{"compound": "vapor-phase ligand metathesis of RuCl4 with SiH2Cl2 giving RuHCl3 and SiHCl3", "method": "ωB97X-D3(BJ)", "remark": "a ground state's spin is unsure", "ΔS‡(298 K, 1 bar) relative to separated reactants on the singlet surface [J/(mol K)]": -174.0, "zero-point energy of the singlet transition state relative to the separated reactants [kJ/mol]": 5.2}
{"compound": "vapor-phase conversion of InF3 to In(CH3C(O)O)F2 by protonolysis with CH3C(O)OH (byproduct HF)", "method": "ωB97X-D3(BJ)", "ΔS‡(298 K, 1 bar) relative to separated reactants on the singlet surface [J/(mol K)]": -159.8, "zero-point energy of the singlet transition state relative to the separated reactants [kJ/mol]": 0.1}